Calculated properties

1. YRu2Si2 in I4/mmm, at 8 GPa: LDA DOS within ~0.2 eV of EF 0.502 states/eV per atom
2. TaNbO5 in P2/m: LDA (remark: doubtful: it includes the strain energy of another functional's geometry) E_form -3.0 eV per atom
3. Pb2HfZrO6 in P4/mmm, at 8 GPa: LDA lattice parameter along the a axis 4.042 Å, lattice parameter c 8.087 Å, ρ 9.803 g cm⁻³, average nearest-neighbor distance ⟨dNN⟩ 2.184 Å, smallest first-neighbour distance of zirconium 2.021 Å, longest Zr–X distance (X = first-shell neighbor) 2.035 Å
4. Y3AlN4 in Cmmm, Immm order with 42% unlike pairs: PW91 calculated electronic band gap 0.4 eV
5. HfZr2VN4 in Pmm2, -2.4% uniaxial strain along [010]: PBE lattice parameter along the a axis 3.194 Å, b 4.407 Å, lattice parameter c 6.358 Å, ρ 8.681 g cm⁻³, average nearest-neighbor distance ⟨dNN⟩ 2.188 Å, smallest first-neighbour distance of hafnium 2.183 Å
6. Sn3N4 in I-43d: PBE B0 82 GPa [measured: Sn3N4 (γ, spinel, Fd-3m): bulk modulus 149 GPa (equation of state)]
7. WV7N8 in P-3m1: PET-OMat-S (machine-learned potential) Hill-averaged shear modulus GH 238.1 GPa, polycrystalline Young's modulus (Hill) 574.4 GPa, Poisson's ratio νH in the Hill approximation 0.206, isotropic aggregate VP 9.218 km s⁻¹, S-wave velocity of the polycrystalline material 5.610 km s⁻¹, θD from elastic constants 888.7 K
8. CaH4ZnO4, two-dimensional crystal, +0.5% biaxial strain in its plane: HSE06@PBE E_vac − E_CBM 1.3 eV
9. Cs2RbF3 in I4/mmm: r2SCAN+D4+SOC (remark: doubtful: it includes the strain energy of another functional's geometry) E_form -2.9 eV per atom
10. InGa2AlO6 in R3, -1.2% biaxial strain in the (0001) plane: HSE06@PBE calculated min. direct gap 4.656 eV
11. Lu3Fe13C2 in P6/mmm: PBE lattice parameter along the a axis 4.993 Å, lattice parameter c 10.69 Å
12. In2PAs in P-4m2: GW (G₀W₀@PBE) calculated min. direct gap 0.597 eV
13. InAlPSb in P3m1: PBEsol Hill-averaged shear modulus GH 28.70 GPa, polycrystalline Young's modulus (Hill) 74.03 GPa, C11 100.5 GPa, C12 41.83 GPa, C13 30.52 GPa, C33 121.7 GPa
14. HfTiO4 in I41md, +0.75% biaxial strain in the (001) plane: PBEsol strain component in the direction normal to (001) -0.465 %
15. Au6In4SnBi in C2/m, -3.6% biaxial strain in the (010) plane: r2SCAN DOS within ~0.4 eV of EF 0.385 states/eV per atom
16. PdAuAgIn in R-3m: MACE-MPA-0 (machine-learned potential) frequency of the lowest Γ-point optical mode (negative values denote imaginary frequencies) 35.57 cm-1